Compound & Symmetry & Case & Functional & Remark & Result \\
\hline
NH2/NH-terminated β-Si3N4(0001) (6.0 NH2 nm⁻², 6.0 NH nm⁻²) & - & band of the Si-N stretch of NH2 bonded to Si (one mode per cell) at the reacting site before the step N-MoCl4* + NH3 → N-MoCl3(NH2)* + HCl (earlier: MoCl5 binds at N-H and loses Cl as HCl; one surface proton had also moved), 1.5 nm² per periodic cell & r2SCAN+rVV10 & - & average length of the stretching bonds 1.696 Å; Cartesian interatomic force constant along the bond 23.7 eV/Å² \\
neodymium-doped ZrO2 in the polar Pca2_1 phase, Nd on 6.25% of cation sites with compensating V_O on 1.56% of O sites & - & coherent with the (001) plane of the polar phase at +2% biaxial strain, in its own most stable orientation, one SQS supercell (Zr30Nd2O63) & HSE06 on r2SCAN+rVV10 geometries & not checked against measurements & relative energy (polar Pca2_1 film = 0) -14.2 meV per formula unit \\
Ru(0001) surface with a (2×2) overlayer of O in hcp hollows at 0.25 ML coverage & - & band of the skeletal bend at CH bonded to two C and Pt (mixed with the symmetric Pt-C stretch of CH3 bonded to Pt; the higher in wavenumber of 2 such; one mode per cell) at the reacting site after the step Pt(MeCp)Me3 → Pt(MeCp)Me2* + Me*, 1.0 nm² per periodic cell & r2SCAN+rVV10 & the product may have lower forms & contribution of the assigned motion to the band 62 % \\
tetragonal PbTiO3 & - & Au_Ti center & HSE & - & nearest-neighbor Au-O distance (charge state +1) 1.93 Å; magnitude of the Au displacement from its lattice site for defect charge +1 0.39 Å; nearest-neighbor Au-O distance (charge state 0) 1.98 Å; magnitude of the Au displacement from its lattice site for defect charge 0 0.24 Å; nearest-neighbor Au-O distance (charge state -1) 1.97 Å; magnitude of the Au displacement from its lattice site for defect charge -1 0.26 Å \\
Mo3Si (molybdenum silicide) & Pm-3n, #223 & helium interstitial migration & r2SCAN+rVV10 on rescaled r2SCAN geometries & not checked against measurements & classical energy barrier to three-dimensional migration (no ZPE) 0.27 eV; Em for 3D diffusion (incl. r2SCAN ZPE) 0.25 eV \\
V_O in amorphous In-Ga-Zn-O (In:Ga:Zn = 2:1:2 at. ratio) & - & mean of 3 O sites, each with 2 In + 1 Zn nearest neighbours & HSE & a learned potential made the glass; not checked against measurements & minimum one-hop energy barrier for vacancy migration, charge +2 0.51 eV \\
surface reaction Al(CH3)2Cl(ads) → Al(CH3)2(ads) + Cl(ads) on Al/Ni-terminated NiAl(110) initially covered with CH2CHCH2 at 3.2 per nm² & - & slab cell with a surface area of 0.94 nm² & r2SCAN+rVV10//rev-vdW-DF2 & the same calculation in rev-vdW-DF2 missed its lab check on clean surfaces' barriers; the saddle has no imaginary mode on a rigid slab & activation barrier relative to the adsorbed reactant 0.55 eV; ETS relative to the gas-phase reactant -0.85 eV; transition-state energy relative to that on the clean surface, both referenced to the gas phase 0.31 eV \\
amorphous oxide of Ga and Zn in the atomic ratio 2:1 & - & O atom (bonded to 2 Ga and 1 Zn; 3.06 Å from the defect) at an O vacancy holding one H (charge +1; as H on metal; the missing O was bonded to 2 Ga and 1 Zn; nearest metals Zn at 1.7 Å, Ga at 1.8 Å, Ga at 3.1 Å, Ga at 3.3 Å and Ga at 3.3 Å) & r²SCAN & not checked against measurements; a learned potential made the glass; without the cell's charged background, about 0.2 eV higher per unit of positive charge; with the core hole its sign may differ & initial-state O 1s binding energy relative to the average for oxygen in the defect-free film -0.11 eV; initial-state O 1s core-level binding energy shift relative to the same atom in the defect-free structure -0.15 eV \\
MoOF4 adsorbed on Mo(110) precovered with 10.7 NH per nm² & - & 1.12 nm² cell & RPBE//rev-vdW-DF2 & the same calculation in rev-vdW-DF2 missed its lab check on clean surfaces & surface binding energy of the adsorbate, Eb (negative if bound) -0.71 eV \\
the reaction CCHCHCHCHC* → CCHCHCHCC* + H* on Ir(100) & - & - & rev-vdW-DF2 & not checked against measurements & energy of reaction with all species adsorbed separately -0.34 eV \\
gaseous Sn(tBu)(NMe2)2 & - & name: (tert-butyl)bis(dimethylamido)tin & G0W0@ωB97X-D3(BJ)//ωB97X-D3(BJ) & not checked against measurements & electron binding energy of occupied level 13, numbered downward from the highest with degenerate levels taken together 13.6 eV; electron binding energy of occupied level 14, numbered downward from the highest with degenerate levels taken together 14.7 eV; electron binding energy of occupied level 15, numbered downward from the highest with degenerate levels taken together 14.9 eV; electron binding energy of occupied level 16, numbered downward from the highest with degenerate levels taken together 15.0 eV; electron binding energy of occupied level 17, numbered downward from the highest with degenerate levels taken together 15.3 eV; electron binding energy of occupied level 18, numbered downward from the highest with degenerate levels taken together 15.5 eV \\
amorphous In-Ga oxide (In:Ga = 1:5) & - & O atom (bonded to 2 In and 1 Ga; 2.54 Å from the defect) at an O vacancy (charge +2; the missing O was bonded to 1 In and 2 Ga; nearest metals Ga at 1.7 Å, Ga at 2.3 Å, In at 2.5 Å, Ga at 3.0 Å and Ga at 3.2 Å) & HSE06 on r2SCAN geometries & such values missed their lab check; a learned potential made the glass & ¹⁷O quadrupolar coupling constant C_Q 4.74 MHz \\
a single S adatom on Pt(100) & - & - & transition-state theory on RPBE with r2SCAN+rVV10's prefactor & the same calculation in r2SCAN+rVV10 missed its lab check on barriers & hopping rate per path in the easiest direction at 25 °C 0.17 s⁻¹; hopping rate per path in the easiest direction at 100 °C 83 s⁻¹; hopping rate per path in the easiest direction at 250 °C 97000 s⁻¹; hopping rate per path in the easiest direction at 400 °C 4.8e+06 s⁻¹ \\
4H-SiC(000-1) with a monolayer of H (one on each outermost C atom) & - & etch step (*Si)CH3 + *Si-H → *Si-*Si + CH4(g) (CH4 leaving, with a neighbour's H; once the site has reacted with 2 H2), A_cell = 0.98 nm² & RPBE//r2SCAN+rVV10 & r2SCAN+rVV10 missed its lab check on desorption; may include the relief of strain in an etched pit; on the hexagonally stacked one of this polytype's two terraces; other bonds change too & ΔE for the reaction giving separated products -1.65 eV; desorption energy of the gas-phase product -0.08 eV \\
extra O atom at an interstitial site near the amorphous SiO2/amorphous InGaZnO4 interface & - & depth of 1.8 Å in amorphous SiO2 from interface 1, 2 Si neighbor(s) in charge state +2, 2 Si neighbor(s) in charge state -2 & HSE & one site in one model; includes a wider rearrangement of the stack; the defect moves or rebonds away from this site; not converged with the cell's size; an unsure charge correction; its depth differs with its charge; this method missed its lab check & effective U for charge state +1 -0.63 eV \\
reaction TiCl4(thf)(g) + e⁻ → TiCl3(thf)(g) + Cl⁻(g) & - & thf: tetrahydrofuran & r2SCAN-D4//ωB97X-D3(BJ) & not checked against measurements & thermodynamic energy threshold E_thr at 0 K -0.07 eV \\
Si0.5Ge0.5(100)-(2×1):Cl (one Cl per dimer atom) & - & etch step Cl2(g) → Cl (held as an anion, near the surface but with no covalent bond to it) + Cl (on the site's neighbour Ge and the site's own Si), with the surface's Ge-Si (the named bond) parted (the first reaction of Cl2 near the Si-Ge dimer bond of (*Ge)2(*GeCl)SiCl), near the site: one Ge that starts bonded to Cl at 2.16, Si at 2.40, Si at 2.41 and Si at 2.46 Å, 1.22 nm² cell & transition-state theory on HSE06-D3(BJ)//r2SCAN+rVV10 & r2SCAN+rVV10 missed its lab check on barriers; another bond may react more easily; one random arrangement of the alloy & log base 10 of the number of barrier crossings per second per open site from the gas at 25 °C and 1 Torr -6.8; log base 10 of the number of barrier crossings per second per open site from the gas at 250 °C and 1 Torr -2.9; log base 10 of the number of barrier crossings per second per open site from the gas at 600 °C and 1 Torr -0.6; log10 k (k in s⁻¹, reaction from the adsorbed state, 25 °C) -0.3; log10 k (k in s⁻¹, reaction from the adsorbed state, 250 °C) 4.8 \\
diamond cubic Si & - & Sb_Si-Se_Si, charge 0, spin 1/2, about C3v symmetry, nucleus: Si with 4 Si at 2.35 to 2.36 Å, 3.86 Å from the atom with the most spin, mean of 3 alike & HSE & probably depends on the cell's size; the isotropic part lacks core polarization & ²⁹Si principal hyperfine coupling constant (smallest in magnitude) -13.7 MHz; intermediate-magnitude principal value of the ²⁹Si hyperfine tensor -13.9 MHz; largest-magnitude principal component of A(²⁹Si) -16.2 MHz \\
(111)-oriented bixbyite Y2O3 with a clean surface & - & reaction Y* + CF3COOH(g) → Y(CF3COO)* + H* (on O) at a top Y atom (originally bonded to 5 O), 1.94 nm² slab cell & RPBE//r2SCAN+rVV10 & not checked against measurements; a state may be metastable & reaction energy ΔE for taking up the ligand -2.00 eV \\
ordered Ga0.75Al0.25P & P-43m, #215 & Ru_i center, atomically ordered alloy, each species in equilibrium with its pure elemental phase & r2SCAN with HSE06 band edges & a lower state may be missing; not checked against measurements & energy of defect formation with the Fermi level at the gap centre 2.85 eV; stable charge state q at midgap EF 0.00 e \\
abstraction reaction (EtCp)Ir(CO)2 + NH2 -> Ir(cyclo[C(CH2CH2)CHCHCHCH])(CO)2 + NH3 (gas phase) & - & - & transition-state theory with Eckart tunneling on r2SCAN-D4//ωB97X-D3(BJ) & not checked against measurements & log₁₀[k∞(100 °C)/(cm³ molec⁻¹ s⁻¹)] -14.8; log₁₀[k∞(200 °C)/(cm³ molec⁻¹ s⁻¹)] -14.6; log₁₀[k∞(300 °C)/(cm³ molec⁻¹ s⁻¹)] -14.4; log₁₀[k∞(400 °C)/(cm³ molec⁻¹ s⁻¹)] -14.3 \\
GaN & P63mc & ordered alloy with Al on 1 of 8 Ga sites, wurtzite structure, neutral Ga7AlN8 cell of symmetry P3m1, in tension along [0001], other stresses relaxed & r²SCAN & - & volume strain εV in tension at ε = 1% 0.6 %; volume strain εV in tension at ε = 2.5% 1.6 %; volume strain εV in tension at ε = 5% 3.4 %; volume strain εV in tension at ε = 7.5% 5.3 %; volume strain εV in tension at ε = 10% 7.3 %; volume strain εV in tension at ε = 12.5% 9.7 % \\
amorphous oxide of Ga and Zn in the atomic ratio 1:5 & - & O atom (of a hydroxyl; neighbours Zn at 2.01 Å (which has 4 O), Zn at 2.06 Å (4 O), Zn at 2.10 Å (4 O); H at 0.968 Å; 0.97 Å from the defect) at interstitial H (charge +1; as a hydroxyl; nearest metals Zn at 2.6 Å, Zn at 2.6 Å, Zn at 2.7 Å, Zn at 3.1 Å and Ga at 3.4 Å), 1 eV broadening, energies calibrated against the measured ZnO peak & LAK with a full core hole on r2SCAN geometries & not checked against measurements; a learned potential made the glass; includes a lasting rearrangement of the glass & O K-edge absorption cross section at the 1st of 3 peaks 1.39 Mb; O K-edge XANES peak height (absolute cross section, 2nd of 3 peaks) 0.76 Mb; oxygen K-edge X-ray absorption cross section at peak 3 of 3 0.57 Mb \\
monoclinic HfO2 & P21/c & Nb on Hf's site next to a vacancy of O, charge 0, spin 1/2, on the O site with 4 Hf at a mean 2.20 Å, about C1 symmetry, nucleus: Nb with 6 O at 2.04 to 2.24 Å, part of the defect and with the most spin & HSE & transition-metal guests' couplings missed their lab check; much of the isotropic part may be the PAW potential's error; the PAW potential put a test molecule's isotropic part far off; the orbital term is left out, and may be large & smallest-magnitude principal value of the ⁹³Nb hyperfine tensor -64.4 MHz; principal component of A(⁹³Nb) with the second-largest absolute value -99.2 MHz; largest-magnitude principal value of the ⁹³Nb hyperfine tensor -359 MHz; core-polarisation (CP) term in the isotropic HFCC of niobium-93 -46.0 MHz \\
ordered In0.25Al0.75As & P-43m, #215 & Ge_As center, ordered alloy & HSE & not checked against measurements & acceptor level (0/−) above Ev 0.43 eV; acceptor level (0/−) below Ec 1.72 eV \\
amorphous In-Ga oxide (In:Ga = 2:1) & - & O atom (bonded to 2 In and 1 Ga at 1.87 to 2.15 Å), defect-free, quenched sample 3 & r2SCAN with semicore states & such values missed their lab check; a learned potential made the glass & ¹⁷O quadrupolar coupling constant C_Q 4.77 MHz \\
zinc-blende GaAs & F-43m & As on Ga's site next to Si on Ga's site, charge +1, Cs symmetry, local vibrational mode: the highest of 3, mainly a stretch of As-Si & PBEsol at r2SCAN's lattice & the cell may be too small & harmonic vibrational frequency (64-site supercell, single k-point) 385 cm-1 \\
H-covered Ge(111) with one adatom bound to each topmost Ge & - & etch step (*Ge)SiH2(OH) + HF(g) + H2O(g) → *GeH + H2O(g) + SiH2F(OH)(g) (HF breaking the last Si-Ge back bond, with H2O as the proton's relay), A_cell = 1.25 nm² & transition-state theory on r2SCAN+rVV10 & this method missed its lab check on barriers & log10 k (k in s⁻¹, reaction from the adsorbed state, 25 °C) -5.7; log10 k (k in s⁻¹, reaction from the adsorbed state, 250 °C) 1.0; log10 k (k in s⁻¹, reaction from the adsorbed state, 600 °C) 4.5 \\
bare MgO(100) & - & ordered monolayer of the carboxylic acid C13H26O2 (R-COOH → RCOO* + H*, R = dodecyl, H* on a surface anion), 3.79 molecules per nm², 1 per cell & r2SCAN+rVV10 on rev-vdW-DF2 geometries & not checked against measurements & average reaction energy per adsorbate (uncoated surface and gas as reference, negative = favourable) -2.51 eV \\
NiSi2 (nickel silicide) & Fm-3m, #225 & vanadium in an interstitial position & r²SCAN & not checked against measurements & solution energy of V relative to bulk V -0.49 eV \\
V_N–H complex near the SiO2/GaN(1-100) interface & - & 0.5 Å from interface 1 on the GaN side & r²SCAN & one site in one model; includes a wider rearrangement of the stack; not checked against measurements & binding energy of H relative to a free H atom (positive if bound), charge state -2 before and after binding 2.72 eV \\
amorphous Ga-Zn oxide (Ga:Zn = 1:2) & - & O atom (bonded to 2 Ga and 2 Zn; 2.99 Å from the defect) at an O vacancy (charge 0; the missing O was bonded to 3 Ga; nearest metals Ga at 1.4 Å, Ga at 1.7 Å, Ga at 2.4 Å, Zn at 3.4 Å and Zn at 3.7 Å) & r²SCAN & such values missed their lab check; a learned potential made the glass; includes a lasting rearrangement of the glass & ¹⁷O quadrupolar coupling constant C_Q -3.43 MHz; asymmetry parameter η of the electric field gradient tensor 0.39 \\